DFT results

| formula | space group | theory | magnetic moment [μB per atom] |
|---|---|---|---|
| CrPS$_{4}$ | C2/m | DFT-r2SCAN | 0.5 |
| Ni$_{4}$Au$_{2}$Cu$_{2}$Ag | Cm | DFT-r2SCAN | 0.2 |